When the dissociation step *CC(O)CCO → *CC(C)O + *CO on the (100) facet of Ir is calculated with optB88-vdW//rev-vdW-DF2 (remark: the same calculation in rev-vdW-DF2 missed its lab check), the transition-state energy relative to the adsorbed reactant is 0.40 eV.
We ran optB88-vdW//rev-vdW-DF2 on the reaction Rh(CH2CHCHCH2)(Cp)* → Rh(cyclo[CCHCHCHCH])(CH2CHCHCH2)* + H* on Rh(211) precovered with 7.3 CO per nm² (1.78 nm² cell) (remark: the same calculation in rev-vdW-DF2 missed its lab check on clean surfaces' barriers) and found that its transition-state energy relative to the adsorbed reactant is 1.41 eV and its transition-state energy referenced to the vapour-phase reactant is -1.78 eV.
We ran optB88-vdW//rev-vdW-DF2 on N2H4(ads) → NH2NH(ads) + H(ads) on Mo(110) at a CO precoverage of 12.5 nm⁻² (1.12 nm² cell) (remark: the same calculation in rev-vdW-DF2 missed its lab check on clean surfaces' barriers) and found that its transition-state energy relative to the adsorbed reactant is 1.36 eV, its Ea,rev (from separately adsorbed products) is 1.83 eV and its change in apparent activation energy relative to the clean surface, both measured from the gas phase is 1.00 eV.
We ran optB88-vdW//rev-vdW-DF2 on adsorbed HCOOH → adsorbed HCOO + adsorbed H on Ru(10-15) bearing 2.4 Me-amd ligands per nm² (1.69 nm² cell, Me-amd: N,N'-dimethylacetamidinate) (remark: the same calculation in rev-vdW-DF2 missed its lab check on clean surfaces' barriers) and found that its transition-state energy relative to the adsorbed reactant is 0.28 eV and its Ea,rev (from separately adsorbed products) is 1.51 eV.